Simulation summary

| compound | space group | system | theory | remark | result |
|---|---|---|---|---|---|
| monoclinic HfO2 | P21/c | C on O's site next to Ca on Hf's site, charge -1, spin 1/2, on the O site with 3 Hf at a mean 2.08 Å, about C1 symmetry, nucleus: O with 3 Hf at 2.05 to 2.09 Å, 2.76 Å from the atom with the most spin | PBEsol on HSE06 geometries | the sign means little, as η is near 1 | ¹⁷O nuclear quadrupole coupling e²Qq/h -0.67 MHz |
| α-Al₂O₃ | - | N_O–Cuᵢ complex, charge +2, spin 1, about C1 symmetry, nucleus: O with 1 Cu at 1.93 Å and 4 Al at 1.93 to 2.09 Å, 1.93 Å from the atom with the most spin, mean of 2 alike | PBEsol on HSE06 geometries | the sign means little, as η is near 1 | ¹⁷O nuclear quadrupole coupling e²Qq/h -3.10 MHz |
| monoclinic ZrO₂ | - | Hf_Zr–Oᵢ complex, charge +1, spin 1/2, about C1 symmetry, nucleus: O with 1 O at 1.37 Å, 2 Zr at 2.19 to 2.30 Å and 1 Hf at 2.36 Å, 1.37 Å from the atom with the most spin | r2SCAN on HSE06 geometries | this charge is never the stable one | ¹⁷O nuclear quadrupole coupling e²Qq/h -15.3 MHz; net spin within the atom's Voronoi cell 0.162 electrons |